Li8SnGeO8 [Amm2] by PBEsol → static ε_r 7.4
delafossite AgInO2 [R-3m], Ca substituting for In, 1 in 7 by r2SCAN → net spin magnetization integrated over the cell 1 Bohr magnetons, largest atomic spin magnetic moment 0.076 Bohr magnetons
V₂ZnHg₃Ga₂ [Fmmm] by r2SCAN → polycrystalline transverse sound velocity 2.094 km/s, Θ_D (elastic) 272.8 K
CaPd₂Sn(100) slab [Pna2₁], 11.2 Å film by HSE06 → computed band gap 0.00 eV
Ga₂Al₂PAs₃ [Fmm2], neutral V_Al center, 40-atom cell, from the pure elements by r2SCAN → energy of formation 4.79 eV
ZnCdAc₄O₈ [Cmmm] by r2SCAN → conduction-band effective mass 0.51 m₀
Pt3Ag5 [P4/mmm] by PET-OMAD-S (machine-learned potential) → ΔH_f 0.01 eV per atom
Rh2PdSb [I4/mmm], neutral Sb vacancy, 32-atom cell by r2SCAN → electronic DOS in a window of about ±0.4 eV centered on the Fermi energy 1.056 states/eV per atom